r2SCAN ΔSCF on r2SCAN+rVV10 geometries gives a C atom (in C11H24N3Zr; bonded to 3 H and N; C-N 1.47 Å; one of 4 alike) of reacted ZrCp(NMe2)3 (turned into C11H24N3Zr (with H from the slab, on O)) on amorphous SiO2 surface with OH at an areal density of 4.1 nm⁻² (areal coverage of 0.69 per square nanometer) (remark: not checked against measurements; one small patch, and a learned potential made the glass; the surface is metastable, as it has a lower form; other products may be lower) a ΔE_B(C 1s) vs. gas-phase CpZr[N(CH3)2]3 (C bonded to 3 H and N) of -0.04 eV and an initial-state part of the C 1s shift (relative to C bonded to 3 H and N in gaseous ZrCp(NMe2)3) of 0.62 eV.